Simulation summary

r²SCAN+D3(BJ) gives the (001) surface plane of monoclinic BRbS3 [P2_1/c] (5.6 Å thick film) an ionization energy of 4.95 eV.

r²SCAN gives the (11-20) surface of MgHg3ZnTe5 [R3m] (9.1 Å film) an ionization energy of 5.36 eV.

TASK gives the (001) surface plane of orthorhombic BaCdS2 [Pnma] (6.9 Å thick film) an ionization energy of 6.26 eV.

sX-LDA predicts that the (11-20) surface plane of trigonal Cs3K2RbSb2 [P3m1] (12.3 Å thick film) (remark: doubtful) has an ionization energy of 2.43 eV.

r²SCAN gives the (11-20) surface plane of trigonal AsGa2In2Sb3 [P3m1] (11.0 Å thick film) an ionization energy of 4.87 eV.

PBEsol predicts that the (010) surface of Cs2BaI4 [C2/m] (7.6 Å film) has an ionization energy of 5.25 eV.

HSE06 predicts that the (010) surface plane of monoclinic BaSn2Te3 [C2/c] (9.9 Å thick film) has an ionization energy of 4.42 eV.

HSE06 gives the (100) surface plane of orthorhombic HgMgSe2 [Pna2_1] (7.4 Å thick film) an ionization energy of 6.37 eV.

LDA predicts that the (100) surface plane of orthorhombic CsGaP [Immm] (7.7 Å thick film) has an ionization energy of 3.63 eV.

r²SCAN+D3(BJ) gives a two-dimensional crystal of orthorhombic S4SnTe [Pmn2_1] (4L) an ionization energy of 6.04 eV.

r²SCAN+D3(BJ) gives the (110) surface plane of cubic AgBiSr [F-43m] (7.5 Å thick film) an ionization energy of 3.89 eV.

WC predicts that the (001) surface of KScTi2O6 [C2/c] (8.8 Å film) has an ionization energy of 5.67 eV.

HSE06+D3(BJ) gives a two-dimensional crystal of rhombohedral HfS6VZr [R3] (1-layer) an ionization energy of 6.73 eV.

HSE06 predicts that a two-dimensional crystal of Mo2SSeTe2 (remark: doubtful) has an ionization energy of 5.58 eV.

HSE06 gives the (11-20) surface of BaRhBiO6 [P312] (5.4 Å film) an ionization energy of 6.97 eV.

HISS gives a two-dimensional crystal of Pt2SSe3 (remark: doubtful) an ionization energy of 6.70 eV.

r²SCAN predicts that the (010) surface of Mn2TiS4 [C2/m] (4.9 Å film) (remark: doubtful) has an ionization energy of 5.57 eV.

HISS gives the (001) surface plane of monoclinic bismuth oxyselenide (Bi2O2Se) [C2/c] (11.5 Å thick film) an ionization energy of 6.92 eV. In the lab, Bi2O2Se (I4/mmm) shows an ionisation energy of 5.1 eV (n-type, valence band level).

vdW-DF3-opt2 gives a sheet of ScSe2 [P-1] (3 layers) an ionization energy of 6.16 eV.

r²SCAN+rVV10 gives the (010) surface of Mg2Zn2S3Te [Cm] (10.0 Å film) an ionization energy of 6.11 eV.

HSE06 gives the (100) surface of AlBN2 [P-4m2] (7.0 Å film) an ionization energy of 6.33 eV.

MS-PBEl gives a two-dimensional crystal of rhombohedral Cl2F2La2Se [R-3m] (1-layer) an ionization energy of 6.78 eV.

HSE12s gives the (11-20) surface of MgCuP [P63mc] (7.9 Å film) an ionization energy of 4.57 eV.

HSE06 gives the (100) surface of AlBAs2 [P-4m2] (9.1 Å film) an ionization energy of 5.06 eV.